Computed values

Within PET-OMat-S (machine-learned potential), Nb2Pb (space group I4/mmm) is found to have an elastic tensor component C44 of 69.84 GPa, an isotropic Poisson ratio (VRH) of 0.296, a vL (polycrystal) of 4.444 km/s, a transverse acoustic velocity vT in polycrystalline form of 2.392 km/s and a Debye characteristic temperature from elastic data of 291.4 K.

CaScRh2 (space group P4/mmm) was studied in DFT-PBEsol, where its elastic tensor component C44 equals 42.69 GPa, its direction-averaged ωp equals 5.709 eV, its basal-plane Drude plasma energy ħω_p equals 5.863 eV, its bare c-axis plasma frequency ωp,c equals 5.388 eV, its direction-averaged ρλ equals 12.35 10⁻¹⁶ Ω m² and its in-plane ρλ product equals 11.79 10⁻¹⁶ Ω m².

GaAl3As3Sb (space group R3m) was studied in PET-OMat-S (machine-learned potential), where its elastic tensor component C44 equals 32.24 GPa, its Γ-point frequency of the computational cell's topmost phonon branch equals 357.7 cm-1, its isotropic Poisson ratio (VRH) equals 0.247, its Vickers hardness (empirical model) equals 5.448 GPa, its vL (polycrystal) equals 5.121 km/s and its transverse acoustic velocity vT in polycrystalline form equals 2.967 km/s.

Within PET-OMAD-S+D3(BJ) (machine-learned potential), Ca2CuO2Br (space group R-3m) is found to have an elastic tensor component C44 of 26.56 GPa, an isotropic Poisson ratio (VRH) of 0.307, a vL (polycrystal) of 5.203 km/s, a transverse acoustic velocity vT in polycrystalline form of 2.743 km/s and a Debye characteristic temperature from elastic data of 348.7 K.

Within PET-OMAD-S+D3(BJ) (machine-learned potential), ordered Mg0.2Cd0.8S (space group I-4) is found to have an elastic tensor component C44 of 23.75 GPa, an isotropic Poisson ratio (VRH) of 0.387, a vL (polycrystal) of 4.347 km/s, a transverse acoustic velocity vT in polycrystalline form of 1.866 km/s and a Debye characteristic temperature from elastic data of 219.0 K.

LaZnSi (space group P63/mmc) was studied in MACE-MPA-0 (machine-learned potential), where its elastic tensor component C44 equals 48.89 GPa, its isotropic Poisson ratio (VRH) equals 0.206, its vL (polycrystal) equals 4.850 km/s, its transverse acoustic velocity vT in polycrystalline form equals 2.951 km/s and its Debye characteristic temperature from elastic data equals 343.9 K.

Within DFT-r2SCAN, Sc3Mn2Zn (space group P4/mmm) (remark: doubtful) is found to have an elastic tensor component C44 of 60.07 GPa, an isotropic Poisson ratio (VRH) of 0.235, a vL (polycrystal) of 5.251 km/s, a transverse acoustic velocity vT in polycrystalline form of 3.090 km/s and a Debye characteristic temperature from elastic data of 381.0 K.

Within PET-OMAD-S (machine-learned potential), Pt2CuAu (space group I4/mmm) is found to have an elastic tensor component C44 of 58.16 GPa and an isotropic Poisson ratio (VRH) of 0.399.

Within HSEsol, LiAgS (space group F-43m) is found to have an elastic tensor component C44 of 23.59 GPa, an isotropic Poisson ratio (VRH) of 0.328, a vL (polycrystal) of 4.380 km/s, a transverse acoustic velocity vT in polycrystalline form of 2.216 km/s and a Debye characteristic temperature from elastic data of 286.4 K.

Within PET-OMat-S+D3(BJ) (machine-learned potential), CsRbLa2O4 (space group P-6m2) is found to have an elastic tensor component C44 of 17.57 GPa, an isotropic Poisson ratio (VRH) of 0.295, a vL (polycrystal) of 4.376 km/s, a transverse acoustic velocity vT in polycrystalline form of 2.360 km/s and a Debye characteristic temperature from elastic data of 287.8 K.

Rb2NaLiSe2 (space group P-4m2) was studied in PET-MAD-S 1.6 (machine-learned potential), where its elastic tensor component C44 equals 10.24 GPa, its isotropic Poisson ratio (VRH) equals 0.278, its vL (polycrystal) equals 3.386 km/s, its transverse acoustic velocity vT in polycrystalline form equals 1.878 km/s and its Debye characteristic temperature from elastic data equals 203.1 K.

Within MACE-MPA-0 (machine-learned potential), Cd3Hg3S4Se2 (space group P3m1) is found to have an elastic tensor component C44 of 11.67 GPa, an isotropic Poisson ratio (VRH) of 0.365, a vL (polycrystal) of 3.231 km/s, a transverse acoustic velocity vT in polycrystalline form of 1.488 km/s and a Debye characteristic temperature from elastic data of 164.4 K.